DFT results

PBEsol on r2SCAN geometries gives vacancy-mediated migration of Y in OsAl (space group #221) (substitutional on the Os site, paired with an Os vacancy, chemical potentials limited by the elemental phases or spontaneous vacancy formation, competing compounds neglected) (remark: the same calculation in r2SCAN missed its lab check; an upper bound; diffusion in real samples may be far faster) an activation energy of diffusion with equilibrium vacancies (Os-rich) of 4.08 eV and an activation energy of diffusion with equilibrium vacancies (Al-rich) of 3.37 eV. RPBE on r2SCAN geometries gives vacancy-mediated migration of Be in VN (space group #187) (substitutional on the V site, paired with a V vacancy, chemical potentials limited by the elemental phases or spontaneous vacancy formation, competing compounds neglected) (remark: the same calculation in r2SCAN missed its lab check; a structure wasn't relaxed in its final electronic state; diffusion in real samples may be far faster) an activation energy of diffusion with equilibrium vacancies (V-rich) of 5.36 eV and an activation energy of diffusion with equilibrium vacancies (N-rich) of 3.41 eV. optB86b-vdW on r2SCAN geometries predicts that vacancy-mediated migration of Pd in Ru₂Al₃ (space group #139) (starting pair Pd_Al–V_Al, lowest pair with Pd at Ru's site, elemental or spontaneous-vacancy rich limits, no competing compounds) (remark: the same calculation in r2SCAN missed its lab check; an upper bound; diffusion in real samples may be far faster) has an activation energy of diffusion with equilibrium vacancies (Ru-rich) of 2.63 eV and an activation energy of diffusion with equilibrium vacancies (Al-rich) of 3.74 eV. r2SCAN predicts that vacancy-mediated migration of Ir in NbC (space group #225) (substitutional on the C site, paired with a C vacancy, chemical potentials limited by the elemental phases or spontaneous vacancy formation, competing compounds neglected) (remark: this method missed its lab check; diffusion in real samples may be far faster) has an activation energy of diffusion with equilibrium vacancies (Nb-rich) of 2.73 eV and an activation energy of diffusion with equilibrium vacancies (C-rich) of 2.80 eV. RPBE on r2SCAN geometries gives W migration by the vacancy mechanism in Ni3Si (space group Pm-3m) (on Ni's site, paired with a vacancy of Ni, rich limits set by the pure elements or spontaneous vacancies, ignoring other compounds) (remark: the same calculation in r2SCAN missed its lab check; an upper bound; diffusion in real samples may be far faster) an activation energy of diffusion with equilibrium vacancies (Ni-rich) of 2.07 eV and an activation energy of diffusion with equilibrium vacancies (Si-rich) of 1.50 eV. optB86b-vdW on r2SCAN geometries predicts that Ni migration by the vacancy mechanism in Ta2AlC (space group P63/mmc) (on Al's site, paired with a vacancy of Al) (remark: the same calculation in r2SCAN missed its lab check; a lower path may be missing; diffusion in real samples may be far faster) has an activation energy of diffusion with equilibrium vacancies (against bulk Al) of 3.70 eV. optB86b-vdW on r2SCAN geometries gives vacancy-mediated migration of Rh in NiSi₂ (space group #225) (substitutional on the Si site, paired with a Si vacancy, chemical potentials limited by the elemental phases or spontaneous vacancy formation, competing compounds neglected) (remark: the same calculation in r2SCAN missed its lab check; a lower, disordered structure isn't counted; may not be converged with the cell's size; an upper bound; diffusion in real samples may be far faster) an activation energy of diffusion with equilibrium vacancies (Ni-rich) of 1.79 eV and an activation energy of diffusion with equilibrium vacancies (Si-rich) of 2.28 eV. RPBE on r2SCAN geometries gives vacancy-mediated migration of Bi in W₂C (space group #162) (substitutional on the W site, paired with a W vacancy, chemical potentials limited by the elemental phases or spontaneous vacancy formation, competing compounds neglected) (remark: the same calculation in r2SCAN missed its lab check; diffusion in real samples may be far faster) an activation energy of diffusion with equilibrium vacancies (W-rich) of 3.35 eV and an activation energy of diffusion with equilibrium vacancies (C-rich) of 3.30 eV. PBEsol on r2SCAN geometries gives vacancy-mediated migration of Ni in TaN (space group #189) (substitutional on the Ta site, paired with a Ta vacancy, chemical potentials limited by the elemental phases or spontaneous vacancy formation, competing compounds neglected) (remark: the same calculation in r2SCAN missed its lab check; may not be converged with the cell's size; diffusion in real samples may be far faster) an activation energy of diffusion with equilibrium vacancies (Ta-rich) of 6.34 eV and an activation energy of diffusion with equilibrium vacancies (N-rich) of 3.65 eV. RPBE on r2SCAN geometries predicts that vacancy-mediated migration of Bi in TiB₂ (space group #191) (substitutional on the Ti site, paired with a Ti vacancy, chemical potentials limited by the elemental phases or spontaneous vacancy formation, competing compounds neglected) (remark: the same calculation in r2SCAN missed its lab check; may not be converged with the cell's size; an upper bound; diffusion in real samples may be far faster) has an activation energy of diffusion with equilibrium vacancies (Ti-rich) of 9.57 eV and an activation energy of diffusion with equilibrium vacancies (B-rich) of 6.47 eV. r2SCAN predicts that La migration by the vacancy mechanism in TiN (space group Fm-3m) (on Ti's site, paired with a vacancy of Ti, rich limits set by the pure elements or spontaneous vacancies, ignoring other compounds) (remark: this method missed its lab check; diffusion in real samples may be far faster) has an activation energy of diffusion with equilibrium vacancies (Ti-rich) of 5.43 eV and an activation energy of diffusion with equilibrium vacancies (N-rich) of 3.22 eV. r2SCAN predicts that vacancy-mediated migration of Sn in RhAl (space group #221) (starting pair Sn_Rh–V_Rh, lowest pair with Sn at Al's site, elemental or spontaneous-vacancy rich limits, no competing compounds) (remark: this method missed its lab check; may not be converged with the cell's size; an upper bound; diffusion in real samples may be far faster) has an activation energy of diffusion with equilibrium vacancies (Rh-rich) of 4.89 eV and an activation energy of diffusion with equilibrium vacancies (Al-rich) of 3.11 eV. r2SCAN gives vacancy-mediated migration of Mg in Nb₂N (space group #162) (substitutional on the Nb site, paired with a Nb vacancy, chemical potentials limited by the elemental phases or spontaneous vacancy formation, competing compounds neglected) (remark: this method missed its lab check; diffusion in real samples may be far faster) an activation energy of diffusion with equilibrium vacancies (Nb-rich) of 6.13 eV and an activation energy of diffusion with equilibrium vacancies (N-rich) of 4.55 eV. optB86b-vdW on r2SCAN geometries predicts that Sn migration by the vacancy mechanism in ScAl (space group Pm-3m) (on Al's site, paired with a vacancy of Al, rich limits set by the pure elements or spontaneous vacancies, ignoring other compounds) (remark: the same calculation in r2SCAN missed its lab check; the whole cell distorts, so it may depend on the cell's size; an upper bound; diffusion in real samples may be far faster) has an activation energy of diffusion with equilibrium vacancies (Sc-rich) of 2.77 eV and an activation energy of diffusion with equilibrium vacancies (Al-rich) of 3.72 eV. RPBE on r2SCAN geometries predicts that vacancy-mediated migration of Ni in ZrSi₂ (space group #63) (on Si's site, paired with a Si vacancy, axes c < a < b, rich limits from the pure elements or spontaneous vacancy formation, competing phases ignored) (remark: the same calculation in r2SCAN missed its lab check; diffusion in real samples may be far faster) has an activation energy of diffusion with equilibrium vacancies (Zr-rich) of 1.23 eV and an activation energy of diffusion with equilibrium vacancies (Si-rich) of 2.06 eV. RPBE on r2SCAN geometries gives vacancy-mediated migration of Zr in AuAl₂ (space group #225) (substitutional on the Al site, paired with an Al vacancy, chemical potentials limited by the elemental phases or spontaneous vacancy formation, competing compounds neglected) (remark: the same calculation in r2SCAN missed its lab check; diffusion in real samples may be far faster) an activation energy of diffusion with equilibrium vacancies (Au-rich) of 1.41 eV and an activation energy of diffusion with equilibrium vacancies (Al-rich) of 2.04 eV. RPBE on r2SCAN geometries gives vacancy-mediated migration of Si in RuTi (space group #221) (substitutional on the Ru site, paired with a Ru vacancy, chemical potentials limited by the elemental phases or spontaneous vacancy formation, competing compounds neglected) (remark: the same calculation in r2SCAN missed its lab check; a structure wasn't relaxed in its final electronic state; an upper bound; diffusion in real samples may be far faster) an activation energy of diffusion with equilibrium vacancies (Ru-rich) of 6.05 eV and an activation energy of diffusion with equilibrium vacancies (Ti-rich) of 4.57 eV. RPBE on r2SCAN geometries predicts that vacancy-mediated migration of Al in TiSi₂ (space group #63) (Si-site substitution plus Si vacancy, a < c < b cell convention, element-rich limits at the elemental phases or spontaneous vacancy onset, ignoring other compounds) (remark: the same calculation in r2SCAN missed its lab check; diffusion in real samples may be far faster) has an activation energy of diffusion with equilibrium vacancies (Ti-rich) of 0.76 eV and an activation energy of diffusion with equilibrium vacancies (Si-rich) of 1.45 eV. optB86b-vdW on r2SCAN geometries predicts that vacancy-mediated migration of Re in V₂AlC (space group #194) (occupying the Al lattice site, associated with a missing Al atom) (remark: the same calculation in r2SCAN missed its lab check; diffusion in real samples may be far faster) has an activation energy of diffusion with equilibrium vacancies (against bulk Al) of 4.24 eV. optB86b-vdW on r2SCAN geometries predicts that vacancy-mediated migration of Zr in HfB₂ (space group #191) (substitutional on the Hf site, paired with a Hf vacancy, chemical potentials limited by the elemental phases or spontaneous vacancy formation, competing compounds neglected) (remark: the same calculation in r2SCAN missed its lab check; may not be converged with the cell's size; diffusion in real samples may be far faster) has an activation energy of diffusion with equilibrium vacancies (Hf-rich) of 11.28 eV and an activation energy of diffusion with equilibrium vacancies (B-rich) of 8.16 eV. PBEsol on r2SCAN geometries gives vacancy-mediated migration of Zn in RuSi (space group #221) (substitutional on the Si site, paired with a Si vacancy, chemical potentials limited by the elemental phases or spontaneous vacancy formation, competing compounds neglected) (remark: the same calculation in r2SCAN missed its lab check; may not be converged with the cell's size; diffusion in real samples may be far faster) an activation energy of diffusion with equilibrium vacancies (Ru-rich) of 2.21 eV and an activation energy of diffusion with equilibrium vacancies (Si-rich) of 3.13 eV. optB86b-vdW on r2SCAN geometries predicts that vacancy-mediated migration of Ir in HfC (space group #225) (substitutional on the Hf site, paired with a Hf vacancy, chemical potentials limited by the elemental phases or spontaneous vacancy formation, competing compounds neglected) (remark: the same calculation in r2SCAN missed its lab check; diffusion in real samples may be far faster) has an activation energy of diffusion with equilibrium vacancies (Hf-rich) of 12.53 eV and an activation energy of diffusion with equilibrium vacancies (C-rich) of 11.11 eV. r2SCAN gives vacancy-mediated migration of Ir in Mo₃Si (space group #223) (substitutional on the Mo site, paired with a Mo vacancy, chemical potentials limited by the elemental phases or spontaneous vacancy formation, competing compounds neglected) (remark: this method missed its lab check; an upper bound; diffusion in real samples may be far faster) an activation energy of diffusion with equilibrium vacancies (Mo-rich) of 4.39 eV and an activation energy of diffusion with equilibrium vacancies (Si-rich) of 3.95 eV. RPBE on r2SCAN geometries predicts that Cr migration by the vacancy mechanism in MoSi2 (space group I4/mmm) (on Mo's site, paired with a vacancy of Mo, rich limits set by the pure elements or spontaneous vacancies, ignoring other compounds) (remark: the same calculation in r2SCAN missed its lab check; may not be converged with the cell's size; an upper bound; diffusion in real samples may be far faster) has an activation energy of diffusion with equilibrium vacancies (Mo-rich) of 9.40 eV and an activation energy of diffusion with equilibrium vacancies (Si-rich) of 8.02 eV. r2SCAN predicts that Ag migration by the vacancy mechanism in Mo3Al (space group Pm-3n) (on Mo's site, paired with a vacancy of Mo, rich limits set by the pure elements or spontaneous vacancies, ignoring other compounds) (remark: this method missed its lab check; an upper bound; diffusion in real samples may be far faster) has an activation energy of diffusion with equilibrium vacancies (Mo-rich) of 5.73 eV and an activation energy of diffusion with equilibrium vacancies (Al-rich) of 5.38 eV. optB86b-vdW on r2SCAN geometries gives Pt migration by the vacancy mechanism in Ta2N (space group P-31m) (on Ta's site, paired with a vacancy of Ta, rich limits set by the pure elements or spontaneous vacancies, ignoring other compounds) (remark: the same calculation in r2SCAN missed its lab check; diffusion in real samples may be far faster) an activation energy of diffusion with equilibrium vacancies (Ta-rich) of 5.69 eV and an activation energy of diffusion with equilibrium vacancies (N-rich) of 4.14 eV. r2SCAN gives vacancy-mediated migration of Ge in IrO₂ (space group #136) (substitutional on the Ir site, paired with an Ir vacancy, chemical potentials limited by the elemental phases or spontaneous vacancy formation, competing compounds neglected) (remark: this method missed its lab check; diffusion in real samples may be far faster) an activation energy of diffusion with equilibrium vacancies (Ir-rich) of 8.77 eV and an activation energy of diffusion with equilibrium vacancies (O-rich) of 5.91 eV. PBEsol on r2SCAN geometries predicts that vacancy-mediated migration of La in TiSi (space group #62) (on the Si site, paired with a V_Si, axes b < c < a, rich limits from the pure elements or spontaneous vacancy formation, competing phases ignored) (remark: the same calculation in r2SCAN missed its lab check; diffusion in real samples may be far faster) has an activation energy of diffusion with equilibrium vacancies (Ti-rich) of 2.20 eV and an activation energy of diffusion with equilibrium vacancies (Si-rich) of 3.91 eV. RPBE on r2SCAN geometries predicts that Sb migration by the vacancy mechanism in WC (space group P-6m2) (on W's site, paired with a vacancy of W, rich limits set by the pure elements or spontaneous vacancies, ignoring other compounds) (remark: the same calculation in r2SCAN missed its lab check; diffusion in real samples may be far faster) has an activation energy of diffusion with equilibrium vacancies (W-rich) of 9.37 eV and an activation energy of diffusion with equilibrium vacancies (C-rich) of 8.97 eV. r2SCAN gives Au migration by the vacancy mechanism in NbN (space group P-6m2) (on N's site, paired with a vacancy of N, rich limits set by the pure elements or spontaneous vacancies, ignoring other compounds) (remark: this method missed its lab check; diffusion in real samples may be far faster) an activation energy of diffusion with equilibrium vacancies (Nb-rich) of 4.67 eV and an activation energy of diffusion with equilibrium vacancies (N-rich) of 7.33 eV. RPBE on r2SCAN geometries predicts that Re migration by the vacancy mechanism in NiAl (space group Pm-3m) (on Ni's site, paired with a vacancy of Ni, rich limits set by the pure elements or spontaneous vacancies, ignoring other compounds) (remark: the same calculation in r2SCAN missed its lab check; diffusion in real samples may be far faster) has an activation energy of diffusion with equilibrium vacancies (Ni-rich) of 4.32 eV and an activation energy of diffusion with equilibrium vacancies (Al-rich) of 3.28 eV. PBEsol on r2SCAN geometries gives vacancy-mediated migration of Os in TaSi₂ (space group #180) (substitutional on the Ta site, paired with a Ta vacancy, chemical potentials limited by the elemental phases or spontaneous vacancy formation, competing compounds neglected) (remark: the same calculation in r2SCAN missed its lab check; an upper bound; diffusion in real samples may be far faster) an activation energy of diffusion with equilibrium vacancies (Ta-rich) of 8.82 eV and an activation energy of diffusion with equilibrium vacancies (Si-rich) of 7.07 eV.